DFT results

At the PET-MAD, on structures that it relaxed and DFT didn't level, the (001) surface of MgOsSi (space group Pnma) (remark: on (001), nearest to Os and Si) shows a dissociative adsorption barrier of gas-phase N2 (MLIP, on MLIP-relaxed structures) of 0.73 eV, an activation energy for N2* dissociation (ML potential energies and geometries) of 1.41 eV, an energy of the N2 dissociation transition state, optimised and evaluated with a machine-learned interatomic potential of 0.73 eV and a co-adsorption energy of neighbouring N2 fragments from a machine-learning interatomic potential at its own optimised geometries of -1.50 eV. According to PET-MAD, on structures that it relaxed and DFT didn't, the (001) face of Ca2SmNi2 (space group C2/m) (remark: on (001), with the saddle 1.53 eV below the gas) has a dissociative adsorption barrier of gas-phase N2 (MLIP, on MLIP-relaxed structures) of 0.00 eV. At the PET-MAD, on structures that it relaxed and DFT didn't level, the (31-2) face of Hf3Mo2C4 (space group C2/m) (remark: on (31−2), with the saddle 0.49 eV below the gas) shows a dissociative adsorption barrier of gas-phase N2 (MLIP, on MLIP-relaxed structures) of 0.00 eV. According to PET-MAD (on structures that it relaxed, not DFT), the (0001) face of LaNi3 (space group R-3m) has a dissociative adsorption barrier of gas-phase N2 (MLIP, on MLIP-relaxed structures) of 0.00 eV and an activation energy for N2* dissociation (ML potential energies and geometries) of 0.88 eV.